When intermetallic Sc4MnPt5 [P4/mmm] is calculated with r2SCAN, the normalized volume derivative of the magnetic moment, (V/M)(dM/dV) is 0.16 and the K is 154 GPa.
When Ag9GaS6 [P1] is calculated with r2SCAN, the VBM-referenced center of mass of the occupied S 3p partial DOS is -3.06 eV.
When NaIn(SeO3)2 [Pnma] is calculated with r2SCAN, the n(O 2p) per atom summed over filled states is 4.9 and the VBM-referenced center of mass of the occupied O 2p partial DOS is -2.46 eV.
When V2MoZn [P4/mmm] is calculated with r2SCAN, the Re(ε) at 633 nm is 2.5 and the imaginary part of the dielectric constant at a wavelength of 633 nm is 37.